Calculated properties

Calculations on La_Sr in strontium gallium tantalum oxide (SrGaTaO₅) (space group C2/c, #15) with r²SCAN with HSE06 band edges (remark: further charges may be stable) yield a 300 K emission peak width (FWHM) for capture of a VBM hole by the 0 charge state of 0.63 eV.
Calculations on Cl_O in La₂Ta₃O₈S₂ (space group Pnnm, #58) (8h site at (0.06, 0.4, 0.26)) with r²SCAN with HSE06 band edges (remark: further charges may be stable) yield a 300 K emission peak width (FWHM) for capture of a VBM hole by the 0 charge state of 0.51 eV.
Calculations on Sc_Hf in hafnium oxide (space group P4₂/nmc, #137) with r²SCAN with HSE06 band edges yield a photoluminescence linewidth at 300 K for recombination of a conduction-band electron with the defect in charge state 0 of 0.77 eV.
With r²SCAN with HSE06 band edges, we obtain for Zr on La's site in La2Cu2O2TeS (space group P4mm) (site 1b at 0.5 0.5 0.27) a 300 K emission peak width (FWHM) for capture of a VBM hole by the 0 charge state of 0.37 eV.